DFT results

RPBE//r2SCAN+rVV10 predicts that the reaction O-W(NtBu)2(NMe2)* + H2O → O-W(NtBu)(NHtBu)(NMe2)(OH)* (addition across a double bond; following O-H* + W(NtBu)2(NMe2)2 → O-W(NtBu)2(NMe2)* + HNMe2; the grafted W is bonded to one O of the surface) on α-cristobalite SiO2(101) with 4.9 single silanols per nm² (1.63 nm² cell) (remark: not checked against measurements) has an activation energy Ea measured from the adsorbed state of 0.81 eV, an energy of the transition state with respect to the infinitely separated reactants of 0.50 eV and an energy barrier in the reverse direction of 0.68 eV.
rev-vdW-DF2 gives a single Zr adatom on the uncovered wurtzite ZnO(10-10) surface (remark: the same calculation in r2SCAN+rVV10 missed its lab check on metal adatoms; the adatom is metastable, as it's lower once it enters or rearranges the surface) an adsorption energy referenced to the isolated gas-phase atom (negative if bound) of -5.830 eV.